According to rVV10, In₃Ga₃Se₂STe₃ in P1 has a G_VRH of 13.18 GPa, an E_VRH of 33.23 GPa, a maximum phonon frequency at Γ (simulation cell) of 270.1 cm^-1, an alloy formation enthalpy from the Cm parent compounds InGaSeTe and InGaSTe of -0.079 meV per atom and a VRH Poisson's ratio of 0.260.
According to PET-MAD-S 1.6 (machine-learned potential), Mo₂RhAl₉ in P312 has a G_VRH of 73.11 GPa, an E_VRH of 182.2 GPa, a single-crystal elastic constant C11 of 190.2 GPa, a single-crystal elastic constant C12 of 79.13 GPa, a single-crystal elastic constant C13 of 70.13 GPa and a single-crystal elastic constant C33 of 264.1 GPa.